Simulation summary

[evGW0 from r²SCAN] YAg3Te3 (R3m): minimum vertical QP gap in eigenvalue-only self-consistent GW with fixed W (evGW0) = 1.10 eV
[Boltzmann equation in r²SCAN, with Si's mass set to 72.6] Ge7SiO16 (No. 71), temperature: 300, mass of: Si, mass: 72.6: 4-phonon to total scattering rate ratio τ_4ph⁻¹/τ_tot⁻¹ for heat-carrying modes with one element's mass rescaled (phonon BTE, r2SCAN, 300 K) = 2.9 %, mean free path above which phonons carry half of the heat at room temperature (Boltzmann transport equation, r²SCAN, altered mass for one element) = 85.7 nm, lattice thermal conductivity along the a axis at room temperature from the Boltzmann transport equation in r2SCAN with the atomic mass of one element changed = 32.28 W/mK, κL along b at room temperature (r2SCAN, phonon BTE, modified mass for one element) = 30.97 W/mK, κph ∥ c (300 K, phonon BTE, DFT-r2SCAN, modified mass for one element) = 45.43 W/mK
[r²SCAN+U] double perovskite Ti2FeCaO6: G-modulus = 114 GPa, Young's modulus = 289 GPa
[r²SCAN+U] ZnCu2O4 (No. 141), temperature: 300: κph ∥ c (300 K, BTE, r2SCAN with Hubbard U) = 7.14 W/mK, increase in κL for isotopically pure versus natural material at room temperature in r2SCAN+U = 4.3 %
[r²SCAN+rVV10] Bi5Y6Te7 (No. 49): G-modulus = 33 GPa, Young's modulus = 84 GPa
[DFT-r2SCAN] Rh3BiO6 (No. 12): E_form = -0.91 eV/atom
[DFT-r2SCAN] AlBO3 (aluminium orthoborate) (No. 190): density = 3.39 g/cm³, energy relative to competing phases = 28 meV atom⁻¹, E_coh per atom = 6.57 eV/atom
[r²SCAN+rVV10] AlCuAgLiSe4 (No. 82): width of the transparency window above the lowest plasmon = 0.00 eV, hyperbolic bandwidth = 0.00 eV, C* = 22, L* value = 38, a* (+ red, − green) = 21, CIE b* = 5
[DFT-PBEsol] CuNi2Fe (No. 123): intrinsic (phonon-limited) resistivity along the easy transport direction at room temperature = 2.86 μΩ-cm, mean spin polarization of the phonon-limited electrical conductivity = 90 %, unsigned mean current spin polarisation with phonon scattering alone = 90 %, highest spin polarisation of the phonon-limited conductivity along any direction = 90 %
[DFT-r2SCAN] Mo4N2H(01-13) slab (No. 164): electron work function = 4.05 eV
[phonons at Γ and the response to a field (r²SCAN)] Ba6N2Se3 (No. 167), temperature: 600, bands: hse06, carriers: holes, doping: 19: relative permittivity εr (static, AMSET input) = 24.3, effective polar optical phonon energy = 30 meV
[r²SCAN+rVV10] Be5Se4S (No. 115): G-modulus = 59 GPa, Young's modulus = 144 GPa